Simulation summary

At the HSE level, interstitial Ag in monoclinic HfO2 in P21/c (net spin moment: 0 μB for charge +3, 1 μB for charge +2) (remark: such energies were too low in their lab check) shows a vertical emission energy if radiative (electron capture at charge +3) of 3.43 eV and a vertical photoionization energy (electron release from charge +2) of 5.68 eV.
At the HSE level, Re on a lattice site in diamond cubic Si (net spin moment: 2 μB for charge +1, 1 μB for charge 0) (remark: such energies were too low in their lab check) shows a vertical emission energy if radiative (electron capture at charge +1) of 1.05 eV and a vertical photoionization energy (hole release from charge +1) of 0.09 eV.
According to DD-r2SCAN, Fe on Si's site in beta-Si3N4 in P63/m (net spin 5 μB at charge -1 and 4 μB at charge -2) (remark: such values missed their lab check) has a vertical emission energy if radiative (electron capture at charge -1) of 1.98 eV, a vertical photoionization energy (electron release from charge -2) of 3.26 eV, a vertical emission energy if radiative (hole capture at charge -2) of 3.69 eV and a vertical photoionization energy (hole release from charge -1) of 4.97 eV.
At the DD-r2SCAN level, a vacancy on the Si sublattice in 4H-SiC (k configuration on the Si sublattice, M(q = -2) = 2 μ_B, M(q = -3) = 1 μ_B) (remark: such values missed their lab check) shows a vertical emission energy if radiative (electron capture at charge -2) of 0.27 eV, a vertical photoionization energy (electron release from charge -3) of 1.00 eV, a vertical emission energy if radiative (hole capture at charge -3) of 2.50 eV and a vertical photoionization energy (hole release from charge -2) of 3.23 eV.
According to HSE, As on O's site in β-Ga2O3 in C2/m (on the O site with 3 Ga neighbours at a mean 1.91 Å, net spin 0 μB at charge +3 and 1 μB at charge +2, in a metastable form at charge +3) (remark: it has rearranged away from the named sites; one charge is never the lowest (negative U); the host also self-traps holes; such energies were too low in their lab check) has a vertical emission energy if radiative (hole capture at charge +2) of 0.57 eV.
At the HSE level, Si at the N position in wurtzite GaN in P63mc (net spin moment: 0 μB for charge +3, 1 μB for charge +2) (remark: it has rearranged away from the named sites; one charge is never the lowest (negative U); the same atoms are lower as another defect; such energies were too low in their lab check) shows a vertical emission energy if radiative (electron capture at charge +3) of 1.09 eV, a vertical photoionization energy (electron release from charge +2) of 2.36 eV, a vertical emission energy if radiative (hole capture at charge +2) of 0.85 eV and a vertical photoionization energy (hole release from charge +3) of 2.12 eV.
According to HISS, a vacancy on the Si sublattice in quartz (SiO2) in P3221 (total magnetic moment 1 μB for q = -3 and 0 μB for q = -4, metastable configuration at q = -3) (remark: an unsure charge correction; such values missed their lab check) has a vertical emission energy if radiative (electron capture at charge -3) of 1.68 eV and a vertical photoionization energy (hole release from charge -3) of 7.29 eV.